Simulation summary

Compound  Symmetry  System  measured  Method  Result
MnAg2MgO4  P2/m, #10  (001) plane strained biaxially by -0.75%  -  GGA-PBEsol  highest spin magnetic moment among all atomic sites 2.518 Bohr magnetons; ΔE vs. the undeformed cell 1.056 meV/atom; average of the two in-plane principal stresses (tension taken as positive) -1.968 GPa
Na3NiO2  P42/mnm  -  -  HSE  highest spin magnetic moment among all atomic sites 0.935 Bohr magnetons
rutile vanadium dioxide  -  uniaxial strain ∥ [110]: -1.5%  -  HSE12  highest spin magnetic moment among all atomic sites 0.888 Bohr magnetons
copper iron sulfide (CuFeS2)  I-4, #82  uniaxial strain ∥ [001]: +4.5%  unstrained CuFeS2 (chalcopyrite, I-42d): ordered moment = 3.9 μB (for Fe)  r²SCAN  highest spin magnetic moment among all atomic sites 3.271 Bohr magnetons
oxygen (O)  P42/mnm, #136  at 3 GPa  -  rVV10  highest spin magnetic moment among all atomic sites 0.812 Bohr magnetons
Ra2LaOsO6  Fm-3m  +3% biaxial strain in the (001) plane  -  HSE  highest spin magnetic moment among all atomic sites 2.241 Bohr magnetons
Li2PbMnCl6  P-1  spins parallel  -  CAM-B3LYP  highest spin magnetic moment among all atomic sites 4.537 Bohr magnetons
CoB2SnO6  R-3, #148  -  -  r²SCAN  highest spin magnetic moment among all atomic sites 2.723 Bohr magnetons